Simulation summary

compound  symmetry  system  method  remark  result
wurtzite aluminium nitride  -  Mg_{Al}–Mg_{Al} complex, charge 0, spin 1, about Cs symmetry, nucleus: Al with 4 N at 1.86 to 1.90 Å, 1.87 Å from the atom with the most spin, mean of 2 alike  DD-PBE0 on HSE06 geometries  -  aluminum-27 nuclear quadrupole coupling eQV_zz/h 4.57 MHz; atomic spin population (Voronoi partitioning) -0.004 electrons
SiO2(101) (α-cristobalite, 4.9 single silanols/nm²)  -  band of the Al-O stretch of OH bonded to Al (one mode per cell) at the reacting site after the step Al-O-H* + HfCl4 → Al-O-HfCl3* + HCl (earlier: AlMe3 monomer binds at O-H and loses Me as CH4, then H2O replaces the grafted group's Me with OH, releasing CH4 (twice)), 1.6 nm² cell  r2SCAN+rVV10  the product may have lower forms; less sure, as it couples to atoms that were held  participation of the named motion in the band 59 %
hexagonal lanthanum sesquioxide  -  Cu_{La} center, charge -1, spin 1/2, about Cs symmetry, nucleus: La with 7 O at 2.35 to 2.77 Å, 3.31 Å from the atom with the most spin, mean of 2 alike  DD-PBE0 on HSE06 geometries  hardly checked against measurements for such a metal; the isotropic part lacks core polarization  isotropic hyperfine constant a_iso of ¹³⁹La -4.89 MHz; ¹³⁹La dipolar hyperfine term A_dip (A∥ = A_iso + 2A_dip) 0.81 MHz
K-for-Ti substitution in amorphous Ti42Si8N50  -  average over sites  r²SCAN  not checked against measurements; a learned potential made the glass  substitution energy relative to bulk K and bulk Ti 3.20 eV
4H-carborundum  -  O_{i}–Sc_{Si} complex, 4H polytype, charge 0, spin 1/2, on the quasi-cubic site of Si, about Cs symmetry, nucleus: Si with 1 O at 1.66 Å and 3 C at 1.84 to 1.86 Å, 2.66 Å from the atom with the most spin  DD-PBE0 on HSE06 geometries  -  atomic spin population (Voronoi partitioning) 0.014 electrons
bare GaN(10-10) surface  -  ordered monolayer of the phosphonic acid C11H25O3P (R-PO(OH)2 → RPO3H* + H*, R = undecyl, H* on a surface anion), 4.06 molecules per nm², 2 per cell  rev-vdW-DF2  protons moved, so the layer isn't quite the equation's product  number of gauche defects in the chains 0 per cell; mean molecule–substrate bond count 1.5 per molecule; average distance from the adsorbate's O to the surface Ga atoms it is bonded to 1.86 Å
Al-terminated NiAl(100) slab with adsorbed cyclo[C(CHCH3)CHCHCHCH]  -  -  RPBE//rev-vdW-DF2  the same calculation in rev-vdW-DF2 missed its lab check on binding energies  free energy of adsorption with harmonic vibrational contributions at 200 °C and 10 Pa -0.52 eV; free energy of adsorption with harmonic vibrational contributions at 300 °C and 10 Pa -0.23 eV; free energy of adsorption with harmonic vibrational contributions at 400 °C and 10 Pa 0.07 eV
fcc cobalt metal  -  Zr_{Co} center  PBEsol  the same calculation in RPBE missed its lab check  one third of the trace of the isotropic elastic dipole tensor, Tr(P)/3 (positive if the defect expands the lattice) 13.0 eV
H-terminated Si(110) (apart from the reaction site)  -  band of the umbrella of CH3 bonded to Si (one mode per cell) at the reacting site after the step SiH3CH3(g) → SiH2CH3* + H* (at two bonded surface atoms (bare Ge and bare Ge)), 1.3 nm² cell  rev-vdW-DF2  not checked against measurements; the product may have lower forms  infrared intensity per cell for polarization perpendicular to the surface 2.7 km/mol
the reaction CH3CH(CH3)OH* → CH3CH(CH3)O* + H* on Ru(0001) precovered with 2.5 acac per nm²  -  1.59 nm² cell, acac: acetylacetonate  harmonic transition-state theory on optB88-vdW//rev-vdW-DF2  the same calculation in rev-vdW-DF2 missed its lab check on clean surfaces' barriers; the barrier may be too high, as the path starts above the reactants' lowest state; may be too fast, as any rise to the separated fragments isn't counted  lg(k_fwd/s⁻¹) at 200 °C 5.9; lg(k_fwd/s⁻¹) at 300 °C 7.2; lg(k_fwd/s⁻¹) at 400 °C 8.2
Ge(100)-2×1 surface saturated with H–Ge–Ge–OH dimers, all oriented the same way within a row  -  N atom (in N2, which has no bond to the surface; bonded to N; accepting an H bond from O; one of 2 alike) of reacted N2O (split into N2 (with no bond to the surface) and O (on Ge)), coverage 0.78 per nm²  HSE06 ΔSCF on r2SCAN+rVV10 geometries  not checked against measurements; other products may be lower; less sure, as electrons probably drifted into a level that the hole pulls down; a charge-transfer final state, so the main line may lie higher  BE(N 1s) − BE(N 1s, N bonded to N in N2O gas) -2.13 eV
tetragonal Ru2Al3  I4/mmm  Os_{Ru} center, rich limits set by the pure elements or spontaneous vacancies, ignoring other compounds  r²SCAN  not checked against measurements  solution energy of Os under Ru-rich conditions, relative to bulk Os 0.52 eV; solution energy of Os under Al-rich conditions, relative to bulk Os -1.40 eV